Compound  Symmetry  System  Method  Result
calcium ruthenium phosphide CaRuP  -  (100)-oriented film, thickness ≈ 12 Å, indices referred to the ordered cell  DFT-r2SCAN  workfunction 3.00 eV
magnesium lanthanum platinum germanide MgLaPtGe2  I-4m2, no. 119  Au dopant on a Pt site, 1 in every 5 substituted  DFT-HSE06  substitution energy E_sub 1.01 eV
CoB  Pnma  -  DFT-HSE06  formation energy per atom -0.11 eV/atom
intermetallic WPt14Pd  P4/mmm, no. 123  Ir dopant on a Pt site (site 1 of 5), 1 in every 28 substituted  DFT-PBEsol  electronic DOS in a window of about ±0.4 eV centered on the Fermi energy 1.174 states/eV per atom